Computed values

Within MACE-MPA-0+D3(BJ) (machine-learned potential), GaB3N3As (space group Pmm2, no. 25) is found to have a formation energy per atom of -0.27 eV/atom.
Within GGA-PBE, Li4AsH (space group I41/a, no. 88) is found to have a formation energy per atom of -0.54 eV/atom.
Within optB86b-vdW, Mo3VS5Se3 (space group P3m1, no. 156) (remark: doubtful: it includes the strain energy of another functional's geometry) is found to have a formation energy per atom of -0.91 eV/atom.
Within MACE-MPA-0 (machine-learned potential), ordered PbS0.5Se0.5 (space group R-3m, no. 166) is found to have a formation energy per atom of -0.56 eV/atom.